Computed values

| crystal | symmetry | case | functional | remark | result |
|---|---|---|---|---|---|
| 3C-silicon carbide | F4̄3m, no. 216 | Au_Si, net spin 1 μB at charge +2 and 2 μB at charge +1 | DD-r²SCAN | such barriers missed their lab check, and real ones can be far lower | classical activation energy for hole capture at charge +1, from the CC diagram 0.00 eV; Marcus barrier height for hole trapping at the defect with charge +1 0.00 eV |
| α-quartz silicon dioxide | P3₂21, no. 154 | (C_Si + V_O) complex, net spin 0 μB at charge 0 and 1 μB at charge -1, in a metastable form at charge -1 | HISS | from an extrapolated curve; such barriers missed their lab check, and real ones can be far lower | classical electron trapping barrier from configuration-coordinate potential energy curves, defect charge 0 before capture 0.26 eV; Marcus activation energy for electron capture by the defect in charge state 0 0.24 eV |